Simulation summary

Formula	Symmetry	Functional	Remark	Piezoelectric strain coefficient (d14) [pC/N]	Piezoelectric strain coefficient (d16) [pC/N]	Piezoelectric strain coefficient (d21) [pC/N]	Piezoelectric strain coefficient (d22) [pC/N]	Piezoelectric strain coefficient (d23) [pC/N]	Piezoelectric strain coefficient (d25) [pC/N]
ordered AgAlTe1.5Se0.5	C2	r²SCAN+rVV10 and r²SCAN	signs depend on the cell's orientation	-2.0	-3.7	-3.4	-0.6	3.7	2.8